Computed values

Compound, System, Theory, Remark, Result
a free-standing (110) film of 6 cation layers cut from tetragonal (P42/nmc) Hf0.5Zr0.5O2, "indexed on a 3.6 × 3.6 × 5.2 Å cell, Hf and Zr in alternate planes, with 2 × (O replaced by 2 F) on each face per 26 Å² cell", r2SCAN+rVV10, not checked against measurements; it may have no barrier to the lower form; only metastable; the k-mesh can miss a band edge, ionisation energy (mean of both faces) 8.02 eV; electron affinity (mean of both faces) 3.30 eV; calculated band gap (counting any surface states) 4.72 eV
a free-standing (011) film of 8 cation layers cut from polar orthorhombic (Pca21) ZrO2, "polar axis c, at +3% biaxial strain, bare, faces named by its polarization as cut", HSE06 on r2SCAN+rVV10 geometries, "not checked against measurements; the film left that phase as it relaxed, and what it became depends on the search; the k-mesh can miss a band edge", ionisation energy (polarization's positive face) 6.99 eV; ionisation energy (polarization's negative face) 6.99 eV; electron affinity (polarization's positive face) 1.66 eV; electron affinity (polarization's negative face) 1.66 eV; calculated band gap (counting any surface states) 5.33 eV
Pca2_1 HfO₂ (110) slab in vacuum (8 cation layers), "top and bottom surfaces each losing 3 O per 36 Å² cell and gaining 2 F per O lost, polar direction c", r2SCAN+rVV10, not checked against measurements; it may have no barrier to the lower form; only metastable; the k-mesh can miss a band edge, ionisation energy (mean of both faces) 9.96 eV; electron affinity (mean of both faces) 4.96 eV; calculated band gap (counting any surface states) 5.01 eV
"freestanding (101̄0)-oriented α-Al₂O₃ (corundum structure, R3̄c) film 4 cation layers thick", "indexed with a = 4.8 Å, b = 4.8 Å, c = 13.0 Å, no adsorbates", one-shot HSE06 on r2SCAN+rVV10 orbitals and geometries, "not checked against measurements; the film left that phase as it relaxed, and what it became depends on the search; the k-mesh can miss a band edge", ionisation energy (mean of both faces) 8.07 eV; electron affinity (mean of both faces) 2.84 eV; calculated band gap (counting any surface states) 5.24 eV
free-standing rutile (P42/mnm) TiO₂(100) slab with 5 cation layers, adsorbate-free, HSE06 on r2SCAN+rVV10 geometries, this method missed its lab check; the k-mesh can miss a band edge, "ionisation energy (from the bulk band edge, mean of both faces) 8.47 eV"